{"compound": "clean Ru(0001) surface", "system": "RuO4 adsorbed on a full inhibitor layer of acetylacetone (enol) (bound by Hacac → C5H7O2* + ½ H2; 2.5 per nm²), less one molecule per cell,, in-plane cell area 1.57 nm²", "method": "rev-vdW-DF2//r2SCAN+rVV10", "remark": "not checked against measurements", "molecular adsorption energy (negative if bound) [eV]": -3.90}
{"compound": "non-crystalline In-Ga oxide of metal composition In:Ga = 1:5", "system": "Ga atom (bonded to 4 O at 1.84 to 1.90 Å), quenched structure 2, no defects", "method": "HSE06 on r2SCAN geometries", "remark": "such values missed their lab check; a learned potential made the glass", "quadrupole coupling C_Q of ⁷¹Ga [MHz]": 15.2}
{"compound": "monoclinic P21/c Hf0.5Zr0.5O2 with 3.12% cation-site Zn doping and 1.56% of O sites vacant for charge compensation", "system": "-2% biaxial strain relative to the polar phase's (111) plane, lowest-energy orientation for this phase, one Zr16Hf15ZnO63 SQS cell", "method": "r2SCAN+rVV10", "remark": "the monoclinic phase is strongly distorted", "mean Bader charge of Zn [e]": 1.37, "mean Bader charge of Hf [e]": 2.72, "mean Bader charge of Zr [e]": 2.69, "mean Bader charge of O [e]": -1.35}
{"compound": "HBr-mediated In–Sb bond scission in the InSb model cluster InCl2(H2O)-SbH2 in water", "system": "3 extra explicit H2O, [etchant] = 1 M (pre-associated), not the lowest path found, metal first coordinates the incoming group", "method": "LC-ωPBE-D3(BJ)/SMD//B3LYP-D4", "remark": "this method missed its lab check; the metal has fewer neighbors than in many solids, so may react far more easily than its film; the metal may hold too few waters; ωB97M-V's barriers on metals are below measured ones", "Gibbs energy barrier at 25 °C (largest rise from the reactants or any minimum reached first) [kJ/mol]": 84.5}
{"compound": "Σ89 (850)[001] symmetric tilt grain boundary in fcc Rh", "method": "r²SCAN", "remark": "not checked against measurements", "work of separation [J/m²]": 3.91}
{"compound": "gas-phase reaction CH3CHCHN(CH3)CH3 → CH3CHCHNCH3 + CH3", "method": "ωB97M-V//PBE0-D3(BJ)", "reaction enthalpy at 298 K [kJ/mol]": 276.1}
{"compound": "bixbyite In2O3", "space_group": "Ia-3", "system": "N on O's site, charge +3, 2 unpaired electrons, N relaxed off the site, no free-carrier scattering, 1e20 defects/cm³", "method": "PBEsol (partly with r2SCAN force constants) + T-matrix and Boltzmann transport", "remark": "the same calculation in r2SCAN missed its lab check on dopants that give free carriers; leaves out scattering by the defect's spin or reorientation; rough, as an atom is too loosely held to be harmonic", "mean phonon-defect scattering rate from the mass change alone (0.5 THz) [ns⁻¹]": 5e-06, "mean phonon-defect scattering rate from the mass change alone (1 THz) [ns⁻¹]": 7.6e-05, "mean phonon-defect scattering rate from the mass change alone (1.5 THz) [ns⁻¹]": 0.00037, "mean phonon-defect scattering rate from the mass change alone (2 THz) [ns⁻¹]": 0.0012, "mean phonon-defect scattering rate from the mass change alone (3 THz) [ns⁻¹]": 0.0037, "mean phonon-defect scattering rate from the mass change alone (4 THz) [ns⁻¹]": 0.0047}
{"compound": "WCl2 adsorbed on Si-terminated t-WSi2(112)", "method": "r2SCAN+rVV10//rev-vdW-DF2", "remark": "the same calculation in rev-vdW-DF2 missed its lab check", "formation energy (against W(s), HCl(g) and H2(g)) [eV]": -2.42}
{"compound": "wurtzite zinc oxide", "space_group": "P63mc, No. 186", "system": "S_O–Li_Zn pair, charge -1, atom: S with 3 Zn at 2.22 to 2.23 Å and 1 Li at 2.27 Å, part of the defect", "method": "HSE06 ΔSCF on r2SCAN geometries", "remark": "such values missed their lab check, which had only other elements", "core-level S 2p binding-energy shift (relative to S on O's site at charge 0) [eV]": -0.92}
{"compound": "monoclinic hafnium oxide", "system": "Pb_Hf, net spin moment: 1 μB for charge +1, 0 μB for charge 0", "method": "HSE", "remark": "the host also self-traps holes; from an extrapolated curve; such barriers missed their lab check, and real ones can be far lower", "classical capture barrier from the configuration-coordinate curves (hole capture at charge 0) [eV]": 0.16, "Marcus capture barrier (hole capture at charge 0) [eV]": 0.18}
{"compound": "diamond cubic Si", "space_group": "Fd-3m", "system": "S on Si's site next to interstitial Cl, net spin 0 μB at charge +1 and 1 μB at charge 0", "method": "r²SCAN", "remark": "it has rearranged away from the named sites; one vibration describes it poorly; from an extrapolated curve; such barriers missed their lab check, and real ones can be far lower", "classical capture barrier from the configuration-coordinate curves (electron capture at charge +1) [eV]": 0.03, "Marcus capture barrier (electron capture at charge +1) [eV]": 0.03}
{"compound": "a single W adatom on one layer of pseudomorphic Pt on W(110)", "method": "transition-state theory on r2SCAN+rVV10", "remark": "not checked against measurements; the added element's arrangement is assumed", "rate per path of hopping in the easiest direction (25 °C) [s⁻¹]": 4.9e-12, "rate per path of hopping in the easiest direction (100 °C) [s⁻¹]": 3e-07, "rate per path of hopping in the easiest direction (250 °C) [s⁻¹]": 0.085, "rate per path of hopping in the easiest direction (400 °C) [s⁻¹]": 90}
{"compound": "Pd adatom on freestanding pristine 1H-WSe2 monolayer, biaxially stretched by 2%", "system": "adsorption site, 81-atom periodic sheet", "method": "HSE06+rVV10 on r2SCAN+rVV10 geometries", "highest filled level relative to the vacuum (on the atom's side) [eV]": -5.55, "lowest empty level relative to the vacuum (on the atom's side) [eV]": -3.77}
{"compound": "amorphous Al2O3 surface bearing 7.2 OH groups per nm²", "system": "reaction MoCl5 → MoCl4* + Cl* at a full inhibitor layer of iodoethane (bound by EtI + H* → C2H5* + HI; 4.5 per nm²), less one molecule per cell,, in-plane cell area 1.11 nm²", "method": "r2SCAN+rVV10", "remark": "not checked against measurements; a higher saddle may lie on the way; an unconfirmed saddle; one patch of a glass that a learned potential made; the slab has a lower form", "transition-state energy (relative to the separated reactants) [eV]": -0.33, "activation barrier (from the adsorbed state) [eV]": 0.39, "shift of the transition-state energy by the inhibitor (inhibited less uninhibited surface, each at its best site) [eV]": 1.43}
{"compound": "4H-silicon carbide", "system": "Si_i, net spin moment: 1 μB for charge -1, 0 μB for charge -2", "method": "HISS", "remark": "one charge is never the lowest (negative U); such values missed their lab check", "relaxation energy (charge -1, from the geometry of charge -2) [eV]": 0.62, "Huang Rhys factor (charge -1, from the geometry of charge -2)": 12, "effective phonon energy (charge -1, along the -1/-2 configuration coordinate) [meV]": 46, "relaxation energy (charge -2, from the geometry of charge -1) [eV]": 0.54, "Huang Rhys factor (charge -2, from the geometry of charge -1)": 10, "effective phonon energy (charge -2, along the -1/-2 configuration coordinate) [meV]": 47}
{"compound": "AlEt3 adsorbed on bare Ge(100), with buckled dimers (p(2×2))", "system": "coverage 0.78 per nm², reacted: split into AlC4H10 (on Ge) and C2H5 (on Ge), 1 Al-C bond opened", "method": "r2SCAN+rVV10", "remark": "this method missed its lab check; counts from the monomer, though the vapour can be largely dimers; other products may be lower", "reactive adsorption energy from the gas (negative if exothermic) [eV]": -2.31}
{"compound": "amorphous In-Ga-Zn oxide (In:Ga:Zn = 1:1:2)", "system": "O atom (bonded to 2 Ga and 2 Zn at 1.84 to 2.27 Å), defect-free, quenched sample 3", "method": "LAK on r2SCAN geometries", "remark": "such values missed their lab check; a learned potential made the glass", "quadrupole coupling C_Q of ¹⁷O [MHz]": 5.32}
{"compound": "gaseous CH2FCH=CH2", "system": "name: 3-fluoropropene", "method": "B2GP-PLYP-D3(BJ)//ωB97X-D3(BJ)", "vertical ionization energy [eV]": 10.20, "adiabatic ionization energy [eV]": 9.87}
{"compound": "amorphous SiO2 surface bearing 4.1 OH groups per nm²", "system": "reaction O-H* + Ru(chd)(CO)3 → O-Ru(CO)3(chd·H)* (Ru(chd)(CO)3 = tricarbonyl(1,3-cyclohexadiene)ruthenium), 1.45 nm² surface unit cell, gas-phase pressure of 10 Pa", "method": "transition-state theory on r2SCAN+rVV10", "remark": "this method missed its lab check on sticking probabilities; an approximate top, which may be no true saddle; one patch of a glass that a learned potential made; the slab has a lower form", "Arrhenius activation energy of the reaction from the adsorbed state (250 °C) [eV]": 0.77, "log10 of the prefactor of the reaction from the adsorbed state in s⁻¹ (250 °C)": 13.4, "log10 of the rate constant of the reaction from the adsorbed state in s⁻¹ (250 °C)": 6.0, "log10 of the reverse rate constant in s⁻¹ (250 °C)": 8.9, "log10 of the forward rate per site in s⁻¹, ignoring the reverse reaction (250 °C)": -0.7}
{"compound": "fourth transition state in the aqueous cleavage of the Si-O bond of SiF3-OSi(CH3)3 (a cluster model of a silylated oxide or low-k film) by H3PO4", "system": "3 further explicit waters, etchant at 1 mol/L, associative path; at this point: Si-O breaks", "method": "B3LYP-D4/C-PCM", "Si-O distance (bond to the leaving group) [Å]": 3.244, "magnitude of the imaginary frequency [cm-1]": 33}
{"compound": "gaseous TiCl4(PMe3)", "system": "name: tetrachloro(trimethylphosphine)titanium", "method": "ωB97M-V//ωB97X-D3(BJ)", "remark": "not checked against measurements", "vertical ionization energy [eV]": 9.24, "adiabatic ionization energy [eV]": 8.28, "vertical electron affinity [eV]": 2.27}
{"compound": "pseudomorphic In0.5Ga0.5As on InP(001)", "system": "Ga atom (bonded to 4 As at 2.49 Å; 8.1 Å into the In0.5Ga0.5As from the interface) in a stack", "method": "HSE06 ΔSCF", "remark": "atoms' shifts narrowly missed their lab check; one small model of the interface; the alloy is an ordered stand-in", "core-level Ga 2p binding-energy shift (relative to the mean line inside the In0.5Ga0.5As) [eV]": 0.00}
{"compound": "formation of [SiF4(OH)]⁻ and H2O from [SiF3(OH)2]⁻ and HF in aqueous media", "method": "DLPNO-CCSD(T)/CBS//B3LYP-D4 plus ωB97M-V/SMD solvation with no outer waters", "remark": "not checked against measurements, and ωB97M-V/SMD's mean absolute error on binding constants is 8.1 log units", "log10 of the equilibrium constant at 25 °C": 7.0}
{"compound": "perovskite SrTiO3 with 1 Ba for Sr in 4 formula units", "system": "(110) film at +2% biaxial strain, space group Pm, pseudocubic axes a ≤ b", "method": "r2SCAN+rVV10", "remark": "not checked against measurements; for one orientation of the dopants", "lattice constant a [Å]": 3.944, "lattice constant b [Å]": 3.944, "lattice constant c [Å]": 4.003, "volume per formula unit [Å³]": 62.25, "mean bond angle at the anions that join octahedra [degrees]": 172.4, "largest deviation of a cell angle from 90° [degrees]": 1.7}